DFT results

| Compound | Case | Theory | Remark | Isotropic hyperfine parameter a for In-115 [MHz] | A$_{min}$(¹¹⁵In) (hyperfine principal value of smallest magnitude) [MHz] | ¹¹⁵In A-tensor principal value (middle by absolute value) [MHz] | ¹¹⁵In hyperfine coupling tensor principal component (largest in magnitude) [MHz] |
|---|---|---|---|---|---|---|---|
| amorphous InGaZnO4 | In atom (neighbours O at 2.07, 2.12, 2.13, 2.16 and 2.18 Å; nearest metal Zn at 3.19 Å; 4.91 Å from the defect) at an O vacancy holding one H (charge 0; as H on metal; the missing O was bonded to 2 In and 1 Zn; nearest metals In at 2.0 Å, In at 2.0 Å, Zn at 2.2 Å, Ga at 2.9 Å and Ga at 3.0 Å) | HSE06 on r2SCAN geometries | not checked against measurements; a learned potential made the glass; it may ionize in a larger cell; this method's Ga and In couplings were 30 to 70% too small in two measured radicals; the isotropic part lacks core polarization; this form is never the stable one in HSE06 | 48.7 | 46.7 | 47.1 | 52.5 |